clean Cu(100) surface, C atom (bonded to 2 H and C, and to Cu of the surface; one of 2 alike) of intact adsorbed C2H4, adsorbed at an areal density of 0.99/nm² by PBEsol ΔSCF on r2SCAN+rVV10 geometries → EB(C 1s) (EF = 0, calibrated to one experimental line) 284.10 eV
clean p(2×2)-reconstructed Si₀.₅Ge₀.₅(100) surface with asymmetric dimers, C atom (in C2H5; bonded to 3 H and C) of reacted ZnEt2 (split into C2H5Zn (on Ge) and C2H5 (on Si)), adsorbed at an areal density of 0.82/nm² by PBEsol ΔSCF on r2SCAN+rVV10 geometries (remark: its lab check passed, but had no case like this; one random arrangement of the alloy; other products may be lower) → BE(C 1s) relative to E_vac of the surface prior to adsorption (single-line experimental calibration) 289.35 eV
(0001) surface of ruthenium with every fcc hollow occupied by one hydrogen atom, C atom (in a molecule with no bond to the surface; bonded to N and 2 C) of intact adsorbed aniline, adsorbed at an areal density of 0.99/nm² by r2SCAN ΔSCF on r2SCAN+rVV10 geometries (remark: its lab check passed, but had no case like this; a charge-transfer final state, so the main line may lie higher) → EB(C 1s) (EF = 0, calibrated to one experimental line) 285.27 eV
TiN(100) (clean surface), C atom (bonded to O and Co, and to Ti of the surface; one of 2 alike) of intact adsorbed CoCp(CO)2, adsorbed at an areal density of 0.86/nm² by PBEsol ΔSCF on r2SCAN+rVV10 geometries (remark: its lab check passed, but had no case like this; partly dissociated, with a bond stretched by over 18%) → EB(C 1s) (EF = 0, calibrated to one experimental line) 286.06 eV
clean monoclinic ZrO₂(1̄11) slab, C atom (in C12H10Co2O6; bonded to H, C and 2 Co) of reacted dicobalt hexacarbonyl tert-butylacetylene (rearranged), adsorbed at an areal density of 0.75/nm² by r2SCAN ΔSCF on r2SCAN+rVV10 geometries (remark: its lab check passed, but had no case like this; other products may be lower) → BE(C 1s) relative to E_vac of the surface prior to adsorption (single-line experimental calibration) 289.87 eV
silylated SiO₂ (α-cristobalite, (101) face) with 2.4 –OSi(CH₃)₃ and 2.4 residual OH per nm², C atom (in a molecule with no bond to the surface; bonded to 3 H and C; 0.5 Å below the adsorbate-free surface's top heavy atom) of intact adsorbed Hf(MeCp)2Me(OMe), adsorbed at an areal density of 0.61/nm² by PBEsol ΔSCF on r2SCAN+rVV10 geometries (remark: its lab check passed, but had no case like this; one of several forms of this termination) → BE(C 1s) relative to E_vac of the surface prior to adsorption (single-line experimental calibration) 289.06 eV
(1̄11)-oriented monoclinic HfO₂ after surface hydroxylation (2.3 × 10¹⁴ terminal and 2.3 × 10¹⁴ bridging OH groups/cm²), C atom (in C8H18HfO2; bonded to O and 3 C; one of 2 alike) of the adsorbed product of the step O-H* + O-Hf(OtBu)3* → (O)2Hf(OtBu)2* + tBuOH (earlier: Hf(OtBu)4 binds at O-H and loses OtBu as tBuOH), adsorbed at an areal density of 0.76/nm² by HSE06 ΔSCF on r2SCAN+rVV10 geometries (remark: its lab check passed, but had no case like this; the product may have lower forms) → BE(C 1s) relative to E_vac of the surface prior to adsorption (single-line experimental calibration) 291.45 eV